DFT results

GGA-PBEsol gives an iron substitutional on ruthenium (Fe_Ru) in Heusler VRu₂Ga (substitution level 1/16) a substitutional energy of 0.38 eV.
r2SCAN+rVV10 predicts that an iodine substitutional on selenium (ISe) (site 1 of 2) in Mo₂SeTe₃ (space group P1, No. 1) (substitution level 1/4) has a substitutional energy of 1.31 eV.
HSE predicts that Sn substituting for As (site 4 of 4) in In2Ga3AlAs6 (space group Pmm2) (1 in 12) (remark: doubtful: it includes the strain energy of another functional's geometry) has a substitutional energy of 1.74 eV.
r²SCAN predicts that P substituting for O (next to 1 Ge and 2 Zr) in Zr2TiGeO8 (space group Cmmm) (1 in 32) has a substitutional energy of 7.39 eV.